We ran r2SCAN+rVV10 on C₄H₉NO₃ (P2₁2₁2₁, orthorhombic) and found that its formation energy relative to the convex hull is 108 meV/atom, its cohesive energy per atom is 4.38 eV/atom and its calculated density is 1.54 g cm⁻³.
We ran r²SCAN on Sr3Al2TiO9 (P-3m1) and found that its μ_Ti is -0.05 μB.
We ran r²SCAN on Ba₃GaSr (C2/m, monoclinic) and found that its Sr–Ga nearest-neighbor distance is 3.18 angstrom and its Ba–Ga nearest-neighbor distance is 3.26 angstrom.
When Ba₂S₆ScZr (P2₁/c, monoclinic) is calculated with HSE, the computed bandgap energy is 0.00 eV.
When scheelite-type erbium orthovanadate is calculated with HSE (remark: 4f levels left out), the computed bandgap energy is 4.27 eV.
We ran r²SCAN on PtRu₂ (I4/mmm, tetragonal) and found that its CIE 1976 lightness is 91, its a* value is 0.00, its CIE 1976 b* coordinate is 4 and its chroma C* is 4.
When Co₃Ir (Cmmm, orthorhombic) is calculated with r²SCAN, the wavelength of the dip in reflectivity is 460 nm and the reflectivity at the bottom of the spectral dip is 58 %.
We ran r²SCAN on ZrRh4In3 (I4/mmm) and found that its shear modulus of elasticity is 70.9 GPa, its elastic modulus (E) is 187 GPa, its negative ratio of transverse to axial strain is 0.32, its calculated density is 10.5 g cm⁻³, its bulk modulus −V(∂P/∂V) is 175 GPa and its A^U is 0.71.
We ran r2SCAN+rVV10 on HfP₂S₈ (P4̄n2, tetragonal) and found that its computed direct gap Eg,dir with spin-orbit coupling included is 1.83 eV.
When CoSc₈Sn₂ (Immm, orthorhombic) is calculated with r²SCAN, the Sn 5p orbital occupancy per atom is 3.5 and the normalized first moment of the occupied Sn 5p projected density of states about EF is -2.80 eV.
We ran r²SCAN on Li2EuGeO4 (I-42m) and found that its conduction-band effective mass is 0.62 m_0.
We ran r²SCAN on AgF₆GeRb (P312, trigonal) and found that its cell volume per atom is 18.2 Å³ per atom.
We ran r²SCAN on H₆MgO₆Sr₂ (P2₁/c, monoclinic) and found that its cell volume per atom is 9.5 Å³ per atom.
When HfP₄S₁₂ (I4₁/a, tetragonal) is calculated with r²SCAN, the computed direct gap Eg,dir with spin-orbit coupling included is 2.18 eV.
When CuGa₃La (I4̄m2, tetragonal) is calculated with r²SCAN, the unscreened Drude plasma energy is 4.74 eV, the minimum principal-axis bare plasma energy ħω_p,min is 4.29 eV, the lowest plasmon energy ħω_pl is 13.76 eV, the solar absorptivity of the opaque material is 42 %, the VLT (10 nm film) is 18 % and the width of the hyperbolic region is 0.00 eV.
When MnO₇Y₃ (C222₁, orthorhombic) is calculated with r2SCAN+U, the mean Bader charge on yttrium atoms is 2.24 e, the mean Bader charge on manganese atoms is 2.03 e and the mean Bader charge on oxygen atoms is -1.25 e.